Computed values

N penetration into Al-terminated θ-CuAl<sub>2</sub>(001), initial state: most stable subsurface site down to 2.15 Å, final state: most stable site 2.15–4.3 Å deep, moving atom: the most weakly adsorbed of 4 N per cell (5.5 nm⁻²), others remain adsorbed by rev-vdW-DF2 + harmonic transition-state theory (remark: not checked against measurements; a whole plane shifted sideways, so it may depend on the slab's size) => log10 of the rate constant in s⁻¹ (200 °C) 3.1, log10 of the rate constant in s⁻¹ (300 °C) 4.9, log10 of the rate constant in s⁻¹ (400 °C) 6.1
the gas-phase dissociative ionization e⁻ + InCl2(dmae) → InCl2⁺ + dmae + 2 e⁻, dmae: 2-dimethylaminoethoxo by PBE0-D3(BJ)//ωB97X-D3(BJ) (remark: not checked against measurements) => thermochemical threshold energy at 0 K 11.84 eV